compound; space group; method; remark; hole mass (harmonic mean over directions) [m_e]
SnPbBi2O4Cl2; Amm2; DFT (PBEsol); doubtful; 1.526